formula, space group, system, theory, remark, result
pseudomorphic Ag on Au(100), -, 2 monolayers, r²SCAN+rVV10, -, "Φ 4.22 eV; d_min between first-ML atoms and substrate Au 2.89 angstrom; Bader charge q per atom, first atomic layer 0.14 e; abs(μ_spin) per atom (Hirshfeld, top layer) 0.00 Bohr magnetons; d-band center of the top layer relative to the Fermi level -4.33 eV"
layer of Ru adatoms on the Ru(0001) surface, -, 1.02 nm² cell, rev-vdW-DF2, lies above a mixture of thinner and denser layers in rev-vdW-DF2, work function Φ at 9.8 nm⁻² 4.79 eV; mean Bader charge per adsorbate at 9.8 per nm² -0.05 e; work function Φ at 11.8 nm⁻² 4.94 eV; mean Bader charge per adsorbate at 11.8 per nm² -0.05 e; work function Φ at 13.8 nm⁻² 5.04 eV; mean Bader charge per adsorbate at 13.8 per nm² -0.05 e
"O-adsorbed RuAl(110) (θ = 1.0 O/nm², initially adsorbate-free surface)", -, 1.00 nm² cell, RPBE//r²SCAN+rVV10, r2SCAN+rVV10 missed its lab check on level shifts; r2SCAN+rVV10's magnetism here may be an artefact, Φ 4.70 eV; work function change relative to the unmodified surface 0.12 eV
"Al(111) surface carrying 3.6 adsorbed bromine atoms per nm², with no termination before adsorption", -, 0.83 nm² cell, r²SCAN+rVV10, this method missed its lab check on level shifts, Φ 4.99 eV; work function change relative to the unmodified surface 0.80 eV
PtSi, Pnma, "free-standing 0.86 nm diameter [010] nanowire, 14 atoms per repeat, as Pt7Si7", DFT-r2SCAN, this method missed its lab check on elements' work functions; partly reconstructed from the ideal cut, work function Φ 4.80 eV
an adlayer of Al(CH3) on Cu(111), -, 0.9 nm² cell, rev-vdW-DF2, lies above a mixture of thinner and denser layers in rev-vdW-DF2, work function Φ at 3.3 nm⁻² 4.28 eV; mean Bader charge per adsorbate at 3.3 per nm² 0.96 e; work function Φ at 11.1 nm⁻² 4.17 eV; mean Bader charge per adsorbate at 11.1 per nm² 0.54 e
CHC adsorbed on Ni-terminated δ-Ni₂Si(100) (axes b < a < c), -, 1.05 nm² cell, rev-vdW-DF2, -, work function Φ at 3.8 nm⁻² 4.60 eV; mean Bader charge per adsorbate at 3.8 per nm² -1.06 e; work function Φ at 4.8 nm⁻² 4.25 eV; mean Bader charge per adsorbate at 4.8 per nm² -0.99 e; work function Φ at 5.7 nm⁻² 3.97 eV; mean Bader charge per adsorbate at 5.7 per nm² -0.92 e
F adlayer on the Si-terminated t-WSi₂(112) surface, -, 1.24 nm² cell, rev-vdW-DF2, the surface itself rearranges, work function Φ at 14.5 nm⁻² 6.47 eV; mean Bader charge per adsorbate at 14.5 per nm² -0.85 e; work function Φ at 16.9 nm⁻² 6.75 eV; mean Bader charge per adsorbate at 16.9 per nm² -0.84 e
AlRh, Pm3̄m, "freestanding [100]-oriented nanowire, 1.16 nm in diameter,, 24 atoms per repeat, as Al12Rh12", DFT-r2SCAN, this method missed its lab check on elements' work functions, work function Φ 4.40 eV
Pt, Fm3̄m, "freestanding [110]-oriented nanowire, 0.64 nm in diameter,, 6 atoms per repeat", RPBE on rescaled PBEsol geometries, this method missed its lab check on elements' work functions, work function Φ 5.33 eV
"Ir(111) surface with adsorbed 1,3-cyclohexadiene", -, "1.61 nm² cell, chd: 1,3-cyclohexadiene", rev-vdW-DF2, "a forced packing, past saturation", work function Φ at 3.1 nm⁻² 3.90 eV; mean Bader charge per adsorbate at 3.1 per nm² -0.22 e; work function Φ at 5.0 nm⁻² 3.75 eV; mean Bader charge per adsorbate at 5.0 per nm² -0.23 e
ZrN, Fm-3m, "free-standing 0.69 nm thick (100) film, 3 atomic layers", RPBE on rescaled r²SCAN geometries, this method missed its lab check on elements' work functions, work function Φ 2.11 eV